DFT results

Task: estimate the DFT (PBEsol) result for CrSi2-type TaGe₂.
Answer: magnetic moment per atom 0.00 μ_B/atom